DFT results

Compound	Space group	Method	Calculated direct bandgap E$_{g}$,dir (G0W0 with SOC) [eV]	Smallest vertical gap minus band gap by single-shot GW including spin-orbit effects [eV]
Mg$_{6}$COF$_{6}$	Fm-3m, No. 225	G0W0 from r²SCAN	4.09	0.00
PbFCl-type lead fluoride iodide	-	G0W0 from r²SCAN (with r²SCAN's spin-orbit coupling added)	3.04	0.00
Be$_{2}$LiBS$_{4}$	Pmn2$_{1}$, No. 31	G0W0 from r²SCAN	5.35	0.45
caesium zirconate (Cs$_{2}$ZrO$_{3}$)	Cmcm, No. 63	G0W0 from r²SCAN (with r²SCAN's spin-orbit coupling added)	6.09	0.00
Cd(IO3)2	P212121	G0W0 from r²SCAN (with r²SCAN's spin-orbit coupling added)	5.42	0.13
IrCaKH$_{6}$	F-43m, No. 216	G0W0 from r²SCAN (with r²SCAN's spin-orbit coupling added)	5.14	0.06
InGa11B4O24	Pm	G0W0 from r²SCAN (with r²SCAN's spin-orbit coupling added)	5.61	0.11
NbS$_{2}$Cl$_{2}$	C2/m, No. 12	G0W0 from r²SCAN (with r²SCAN's spin-orbit coupling added)	2.98	0.00
ZnC$_{2}$N$_{4}$H$_{2}$	Pnnm, No. 58	G0W0 from r²SCAN (with r²SCAN's spin-orbit coupling added)	6.03	0.02
bismuth oxide fluoride (BiOF)	Pnma, No. 62	G0W0 from r²SCAN (with r²SCAN's spin-orbit coupling added)	4.54	0.05
Cs2CaSnH6	P4mm	G0W0 from r²SCAN (with r²SCAN's spin-orbit coupling added)	1.00	0.00
CsSbAsF$_{7}$	P1, No. 1	G0W0 from r²SCAN (with r²SCAN's spin-orbit coupling added)	8.19	0.27
chalcopyrite zinc tin diphosphide	-	G0W0 from r²SCAN (with r²SCAN's spin-orbit coupling added)	1.64	0.00
ordered Cs$_{0.5}$Li$_{0.5}$N$_{3}$	P2$_{1}$/m, No. 11	G0W0 from r²SCAN (with r²SCAN's spin-orbit coupling added)	7.60	0.00
lead difluoride (PbF$_{2}$)	Amm2, No. 38	G0W0 from r²SCAN (with r²SCAN's spin-orbit coupling added)	5.74	0.05
SbSiSe$_{3}$	R-3, No. 148	G0W0 from r²SCAN (with r²SCAN's spin-orbit coupling added)	1.10	0.00
AgBaLiS$_{2}$	P3m1, No. 156	G0W0 from r²SCAN (with r²SCAN's spin-orbit coupling added)	2.88	0.00
InTeBr	P2$_{1}$/c, No. 14	G0W0 from r²SCAN (with r²SCAN's spin-orbit coupling added)	2.80	0.00
thallium(I) hexafluoroantimonate (TlSbF$_{6}$)	R-3, No. 148	G0W0 from r²SCAN (with r²SCAN's spin-orbit coupling added)	7.99	0.21
Ba2Y3Si2O8F5	Pba2	G0W0 from r²SCAN (with r²SCAN's spin-orbit coupling added)	7.88	0.00
ordered Ba$_{0.5}$Ca$_{0.5}$TiO$_{3}$	Pmc2$_{1}$, No. 26	G0W0 from r²SCAN (with r²SCAN's spin-orbit coupling added)	4.10	0.00
thallium bismuth disulfide (TlBiS$_{2}$)	R-3m, No. 166	G0W0 from r²SCAN (with r²SCAN's spin-orbit coupling added)	0.51	0.00
Cs2I3Br	C2/m	G0W0 from r²SCAN (with r²SCAN's spin-orbit coupling added)	3.70	0.22
KMgP	P4/nmm	G0W0 from r²SCAN	3.08	0.04
Na4Li2PbO5	I4mm	G0W0 from r²SCAN (with r²SCAN's spin-orbit coupling added)	3.75	0.26
RhLiK$_{2}$H$_{6}$	P-3m1, No. 164	G0W0 from r²SCAN (with r²SCAN's spin-orbit coupling added)	5.42	0.05
double perovskite ScCa$_{2}$SbO$_{6}$	-	G0W0 from r²SCAN (with r²SCAN's spin-orbit coupling added)	6.90	0.20
Ca3Zn2As2H4	R-3m	G0W0 from r²SCAN (with r²SCAN's spin-orbit coupling added)	2.09	0.54
KZnP	P63/mmc	G0W0 from r²SCAN (with r²SCAN's spin-orbit coupling added)	1.98	0.00
PbIn2S4	Pnma	G0W0 from r²SCAN (with r²SCAN's spin-orbit coupling added)	2.45	0.29
Li$_{3}$PH$_{2}$	Pmc2$_{1}$, No. 26	G0W0 from r²SCAN (without spin-orbit coupling, for such light atoms)	3.67	0.10
PbRb$_{2}$O$_{2}$	P-1, No. 2	G0W0 from r²SCAN (with r²SCAN's spin-orbit coupling added)	3.46	0.00